{"compound": "2H-WTe2", "space_group": "P63/mmc", "method": "DFT-LDA", "remark": "doubtful: it includes the strain energy of another functional's geometry", "formation energy [eV/atom]": -0.04, "experiment": "WTe2 (Pmn21): formation enthalpy = -38 kJ/mol (single crystal, 298.15 K, fluorine combustion calorimetry)"}
{"compound": "Al₅BN₆", "space_group": "P-62m", "method": "rVV10", "formation energy [eV/atom]": -1.01}
{"compound": "GeSi3C3Sn", "space_group": "Pm", "method": "PET-OMAD-S (machine-learned potential)", "formation energy [eV/atom]": 0.27}
{"compound": "AlCrMo₄N₆", "space_group": "R3", "method": "DFT (PBE)", "remark": "doubtful: it includes the strain energy of another functional's geometry", "formation energy [eV/atom]": -0.44}
{"compound": "normal spinel Al₂MgO₄", "method": "DFT (PBE)", "formation energy [eV/atom]": -2.99, "experiment": "formation enthalpy = -2299.3 kJ/mol (spinel, 298 K)"}
{"compound": "Hf₂SSe₅Zr", "space_group": "Cm", "system": "two-dimensional structure, 1 monolayer", "method": "r2SCAN+D3(BJ)", "formation energy [eV/atom]": -1.54}
{"compound": "Al₄Ni", "space_group": "I4/m", "method": "MACE-MPA-0 (machine-learned potential)", "formation energy [eV/atom]": -0.16}
{"compound": "CdMg₃Se₂Te₂", "space_group": "Cmm2", "method": "PBE+D3(BJ)", "remark": "doubtful: it includes the strain energy of another functional's geometry", "formation energy [eV/atom]": -0.83}
{"compound": "In3AlGa2Zn3O12", "space_group": "Cm", "method": "MACE-MPA-0 (machine-learned potential)", "formation energy [eV/atom]": -1.93}
{"compound": "Al₂GeO₇Si", "space_group": "Cm", "method": "WC", "remark": "doubtful: it includes the strain energy of another functional's geometry", "formation energy [eV/atom]": -2.56}
{"compound": "Hf₂N₆NbTaZr₂", "space_group": "Amm2", "method": "MACE-MPA-0 (machine-learned potential)", "formation energy [eV/atom]": -1.51}
{"compound": "Au₄Cd₃Zn", "space_group": "R-3m", "method": "DFT (PBE)", "remark": "doubtful: it includes the strain energy of another functional's geometry", "formation energy [eV/atom]": -0.08}